DFT results

| Compound | System | Method | Remark | log10 k<sub>∞</sub> (s⁻¹), upper bound, 200 °C | log10 k<sub>∞</sub> (s⁻¹), upper bound, 300 °C | log10 k<sub>∞</sub> (s⁻¹), upper bound, 400 °C |
|---|---|---|---|---|---|---|
| the gas-phase reaction [ZnCl(OMe)]2 → 2 ZnCl(OMe) | - | a collision-limit estimate on ωB97M(2)//PBE0-D3(BJ) | not checked against measurements | -2.6 | 1.2 | 3.8 |
| gas-phase reaction SiH2(NCMe) → SiH2 + MeCN | NCMe: acetonitrile | a collision-limit estimate on ωB97M(2)//PBE0-D3(BJ) | not checked against measurements | 7.6 | 9.2 | 10.3 |
| gas-phase reaction AsMe2Cl → AsMe2 + Cl | - | a collision-limit estimate on ωB97M-V//PBE0-D3(BJ) | not checked against measurements | -20.5 | -14.1 | -9.5 |
| gas-phase reaction AlCl2(NEtMe) → AlCl2 + NEtMe | - | a collision-limit estimate on PBE0-D3(BJ) | not checked against measurements | -20.7 | -13.7 | -8.8 |
| gas-phase reaction WF5 → WF4 + F | - | a collision-limit estimate on CCSD(T)//PBE0-D3(BJ) | not checked against measurements | -32.2 | -23.7 | -17.8 |
| gas-phase reaction SnH3(tBu) → SnH3 + tBu | - | a collision-limit estimate on ωB97M-V//PBE0-D3(BJ) | not checked against measurements | -7.5 | -2.9 | 0.4 |
| gas-phase reaction [Ga(NMe2)]2 → 2 Ga(NMe2) | - | a collision-limit estimate on PBE0-D3(BJ) | not checked against measurements | 9.2 | 10.8 | 11.9 |
| the gas-phase reaction Zr(NMe2)3 → Zr(NMe2)2 + NMe2 | - | a collision-limit estimate on r2SCAN-D4//PBE0-D3(BJ) | not checked against measurements; a ground state's spin is unsure | -20.7 | -13.8 | -8.9 |
| gas-phase reaction Zr(NH2)(NMe2)3 → Zr(NH2)(NMe2)2 + NMe2 | - | a collision-limit estimate on r2SCAN-D4//PBE0-D3(BJ) | not checked against measurements | -17.9 | -11.5 | -7.0 |
| gas-phase reaction SbMe2Ph → SbMe2 + Ph | - | a collision-limit estimate on PBE0-D3(BJ) | not checked against measurements | -12.0 | -6.6 | -2.8 |
| the gas-phase reaction WI3 → WI2 + I | - | a collision-limit estimate on ωB97M-V//PBE0-D3(BJ) | not checked against measurements | -13.6 | -8.3 | -4.5 |
| gas-phase reaction Mg(EtCp)2 → Mg(EtCp) + EtCp | - | a collision-limit estimate on PBE0-D3(BJ) | not checked against measurements | -14.7 | -8.5 | -4.2 |
| gas-phase reaction NiCl2(PH3) → NiCl2 + PH3 | - | a collision-limit estimate on ωB97M-V//PBE0-D3(BJ) | not checked against measurements; a ground state's spin is unsure | 7.4 | 8.9 | 9.9 |
| the gas-phase reaction Zr(iPr)(NMe2)3 → Zr(NMe2)3 + iPr | - | a collision-limit estimate on ωB97M-V//PBE0-D3(BJ) | not checked against measurements | -10.2 | -5.0 | -1.4 |
| gas-phase reaction ZrCp2(OEt)2 → ZrCp2(OEt) + OEt | - | a collision-limit estimate on PBE0-D3(BJ) | not checked against measurements | -20.0 | -12.8 | -7.8 |
| the gas-phase reaction Fe(tfac)2 → Fe(tfac) + tfac | tfac: trifluoroacetylacetonato | a collision-limit estimate on ωB97M-V//PBE0-D3(BJ) | not checked against measurements; a ground state's spin is unsure | -32.5 | -23.2 | -16.6 |
| gas-phase reaction GeEtCl3 → GeEtCl2 + Cl | - | a collision-limit estimate on PBE0-D3(BJ) | not checked against measurements | -25.4 | -18.0 | -12.8 |
| gas-phase reaction GeCl3(NHtBu) → GeCl3 + NHtBu | - | a collision-limit estimate on ωB97M(2)//PBE0-D3(BJ) | not checked against measurements | -17.7 | -11.1 | -6.4 |
| the gas-phase reaction BCl2(OSiH3) → BCl2 + OSiH3 | - | a collision-limit estimate on ωB97M(2)//PBE0-D3(BJ) | not checked against measurements | -50.3 | -38.2 | -29.7 |
| gas-phase reaction ZrCpCl3 → ZrCl3 + Cp | - | a collision-limit estimate on PBE0-D3(BJ) | not checked against measurements | -24.2 | -16.4 | -10.9 |
| gas-phase reaction [La(NHtBu)3]2 → 2 La(NHtBu)3 | - | a collision-limit estimate on ωB97M-V//PBE0-D3(BJ) | not checked against measurements | -4.7 | -0.4 | 2.7 |
| the gas-phase reaction ZrEt → Zr + Et | - | a collision-limit estimate on PBE0-D3(BJ) | not checked against measurements; a ground state's spin is unsure; spin-orbit coupling is treated only roughly | -9.5 | -5.0 | -1.8 |
| gas-phase reaction [ZnFCl]2 → 2 ZnFCl | - | a collision-limit estimate on r2SCAN-D4//PBE0-D3(BJ) | not checked against measurements | 2.5 | 5.1 | 7.0 |
| gas-phase reaction AlBr3(NHMe2) → AlBr3 + HNMe2 | - | a collision-limit estimate on r2SCAN-D4//PBE0-D3(BJ) | not checked against measurements | -0.4 | 2.9 | 5.3 |
| gas-phase reaction MoCl5(OtBu) → MoCl5 + OtBu | - | a collision-limit estimate on CCSD(T)//PBE0-D3(BJ) | not checked against measurements | -4.0 | 0.2 | 3.1 |
| gas-phase reaction In(nacnac)3 → In(nacnac)2 + nacnac | nacnac: N,N'-dimethyl-2,4-pentanediiminato | a collision-limit estimate on ωB97M(2)//PBE0-D3(BJ) | not checked against measurements | -16.5 | -9.6 | -4.8 |
| the gas-phase reaction WF4Cl2 → WF4Cl + Cl | - | a collision-limit estimate on CCSD(T)//PBE0-D3(BJ) | not checked against measurements | -12.5 | -7.2 | -3.4 |
| gas-phase reaction Al(triaz)3 → Al(triaz)2 + triaz | triaz: 1,3-diisopropyltriazenido | a collision-limit estimate on ωB97M(2)//PBE0-D3(BJ) | not checked against measurements | -27.0 | -18.2 | -12.1 |
| gas-phase reaction Ca(mmp)2 → Ca(mmp) + mmp | mmp: 1-methoxy-2-methyl-2-propoxo | a collision-limit estimate on ωB97M(2)//PBE0-D3(BJ) | not checked against measurements | -30.1 | -21.2 | -15.0 |
| the gas-phase reaction PCl2(NH2) → PCl2 + NH2 | - | a collision-limit estimate on ωB97M(2)//PBE0-D3(BJ) | not checked against measurements | -20.0 | -13.4 | -8.8 |
| the gas-phase reaction P(OiPr)3 → P(OiPr)2 + OiPr | - | a collision-limit estimate on r2SCAN-D4//PBE0-D3(BJ) | not checked against measurements | -19.4 | -12.4 | -7.4 |
| the gas-phase reaction Mo(EtCp)(CO)2(NO) → Mo(EtCp)(CO)(NO) + CO | - | a collision-limit estimate on PBE0-D3(BJ) | not checked against measurements | -7.1 | -2.7 | 0.3 |